DFT results

Formula, System, Theory, eQV_zz/h (⁶⁷Zn) [MHz], Asymmetry of the EFG tensor, Voronoi spin population of the atom [electrons], Local s-channel spin population (PAW-sphere projection) [electrons], p-projected spin magnetization within the atom's PAW sphere [electrons], Nd↑ − Nd↓ in the atom's PAW sphere [electrons]
zinc(II) oxide (ZnO), "oxygen–zinc divacancy, charge +2, spin 1, about Cs symmetry, nucleus: Zn with 4 O at 1.94 to 2.01 Å, 2.01 Å from the atom with the most spin, mean of 2 alike, the higher in isotropic coupling's size of 2 such", HSE06, 16.9, 0.37, 0.009, -0.005, -0.005, 0.019